Computed values

## Pt4S5Te3 [Pm, no. 6], 2D sheet, 1 layer
r2SCAN+D3(BJ) results
nearest-neighbor distance averaged over all atoms: 2.460 angstrom
vertical height h between the lowest and highest atoms: 8.426 angstrom
lattice constant a: 3.699 angstrom
length of lattice vector b: 6.394 angstrom

## V5Si [Cmmm], (010) surface, 18.3 Å film
DFT (r2SCAN) results
nearest-neighbor distance averaged over all atoms: 2.522 angstrom
slab thickness d between the centres of the outermost atoms: 16.26 angstrom
shortest nearest-neighbor distance: 2.430 angstrom

## Nb2AuC(11-20) slab [R3m, no. 160], 7.8 Å film
DFT (r2SCAN) results
nearest-neighbor distance averaged over all atoms: 2.290 angstrom
slab thickness d between the centres of the outermost atoms: 6.180 angstrom
shortest nearest-neighbor distance: 2.050 angstrom

## Ru2CoCu(11-20) slab [P-6m2, no. 187], 6.5 Å film
DFT (r2SCAN) results
nearest-neighbor distance averaged over all atoms: 2.478 angstrom
slab thickness d between the centres of the outermost atoms: 5.076 angstrom
shortest nearest-neighbor distance: 2.447 angstrom

## Pd2AuAgSn4 [P-3m1], (11-20) surface, 10.4 Å film
DFT (r2SCAN) results
nearest-neighbor distance averaged over all atoms: 2.689 angstrom
slab thickness d between the centres of the outermost atoms: 8.406 angstrom
shortest nearest-neighbor distance: 2.608 angstrom

## CaLa2ZrO6(010) slab [P21/c, no. 14], 12.0 Å film
hybrid DFT (HSE06) results
nearest-neighbor distance averaged over all atoms: 2.152 angstrom
slab thickness d between the centres of the outermost atoms: 10.72 angstrom
shortest nearest-neighbor distance: 1.944 angstrom

## WTi3C4(100) slab [I4/mmm, no. 139], 8.6 Å film
DFT (r2SCAN) results
nearest-neighbor distance averaged over all atoms: 2.092 angstrom
slab thickness d between the centres of the outermost atoms: 6.555 angstrom
shortest nearest-neighbor distance: 1.956 angstrom

## NbRuGe(11-20) slab [P-6m2, no. 187], 8.5 Å film
DFT (r2SCAN) results
nearest-neighbor distance averaged over all atoms: 2.552 angstrom
slab thickness d between the centres of the outermost atoms: 6.787 angstrom
shortest nearest-neighbor distance: 2.402 angstrom

## rocksalt AmP(001) slab, 11.2 Å film
DFT-PBEsol results
nearest-neighbor distance averaged over all atoms: 2.790 angstrom
slab thickness d between the centres of the outermost atoms: 8.392 angstrom
shortest nearest-neighbor distance: 2.786 angstrom

## VTlF2, (11-20) film, about 10 Å thick (on the ordered crystal's own axes), with In for the outermost Tl
DFT-PBEsol results
nearest-neighbor distance averaged over all atoms: 2.301 angstrom
vertical height h between the lowest and highest atoms: 7.981 angstrom
nearest-neighbor distance between a substituted site and the rest of the film: 3.148 angstrom

## La3NTeSe(010) slab [P21/m, no. 11], 6.3 Å film
DFT (r2SCAN) results
nearest-neighbor distance averaged over all atoms: 2.616 angstrom
slab thickness d between the centres of the outermost atoms: 4.514 angstrom
shortest nearest-neighbor distance: 2.138 angstrom

## ZrTiGe [I4/mmm], (001) surface, 22.3 Å film
DFT (r2SCAN) results
nearest-neighbor distance averaged over all atoms: 2.733 angstrom
slab thickness d between the centres of the outermost atoms: 19.83 angstrom
shortest nearest-neighbor distance: 2.695 angstrom

## Sc5ZrSb6(010) slab [C2/m, no. 12], 12.3 Å film
DFT (r2SCAN) results
nearest-neighbor distance averaged over all atoms: 2.886 angstrom
slab thickness d between the centres of the outermost atoms: 10.72 angstrom
shortest nearest-neighbor distance: 2.800 angstrom

## Hf2PdSi2(100) slab [Immm, no. 71], 3.8 Å film
DFT (r2SCAN) results
nearest-neighbor distance averaged over all atoms: 2.535 angstrom
slab thickness d between the centres of the outermost atoms: 2.189 angstrom
shortest nearest-neighbor distance: 2.449 angstrom

## BaCuGe3, (100) thin film, about 9 Å thick (on the ordered crystal's own axes), with Ag for the outermost Cu
DFT-PBEsol results
nearest-neighbor distance averaged over all atoms: 2.671 angstrom
vertical height h between the lowest and highest atoms: 6.848 angstrom
nearest-neighbor distance between a substituted site and the rest of the film: 2.588 angstrom

## CdHg4SSe4(010) slab [Imm2, no. 44], 8.6 Å film
DFT (r2SCAN) results
nearest-neighbor distance averaged over all atoms: 2.571 angstrom
slab thickness d between the centres of the outermost atoms: 7.159 angstrom
shortest nearest-neighbor distance: 2.484 angstrom